Compound; Space group; System; Theory; Remark; Result
Sc2In3AlN6 (scandium indium aluminum nitride); Pmm2; carbon dopant on a nitrogen site (C_N) (site 4 of 6), 1 in 12; DFT-HSE06; doubtful: the k-mesh, or the interpolation on it, may be too coarse; calculated largest eigenvalue gap in the neighborhood of the Fermi level 1.367 eV
Ba3InSe4Br; Fmmm; Sb substituting for Se, 1 in 16; DFT-HSE06; -; "calculated largest eigenvalue gap in the neighborhood of the Fermi level 1.163 eV; calculated energy gap between occupied and unoccupied states 1.163 eV; M_tot per cell 1 μ_B; largest on-site spin moment 0.293 μ_B"
In2Ga3Al2P7; R3m; Tl substituting for In (site 1 of 2), 25% Tl; r²SCAN50; -; "calculated largest eigenvalue gap in the neighborhood of the Fermi level 3.863 eV; calculated energy gap between occupied and unoccupied states 3.863 eV"
ZrCl2I2; P2/c; bromine dopant on a chlorine site (Br_Cl), 1 in 12; MGGAC; -; "calculated largest eigenvalue gap in the neighborhood of the Fermi level 2.615 eV; calculated energy gap between occupied and unoccupied states 2.615 eV"
CsRhSe2 (cesium rhodium selenide); R3m; neutral selenium vacancy (V_Se) (site 1 of 2), 28-atom cell; DFT-HSE06; -; "calculated largest eigenvalue gap in the neighborhood of the Fermi level 0.887 eV; calculated energy gap between occupied and unoccupied states 0.887 eV"
Zn25Fe2Se27 (zinc iron selenide); I-4m2; middle pair; GAM; doubtful; calculated largest eigenvalue gap in the neighborhood of the Fermi level 0.869 eV
BaSeS; Cmcm; -; PBEsol+D3(BJ)+SOC; -; "calculated largest eigenvalue gap in the neighborhood of the Fermi level 0.820 eV; calculated energy gap between occupied and unoccupied states 0.820 eV"
CdHg2Se3; Cc; -; DFT-HSE06; -; "calculated largest eigenvalue gap in the neighborhood of the Fermi level 0.351 eV; calculated energy gap between occupied and unoccupied states 0.351 eV"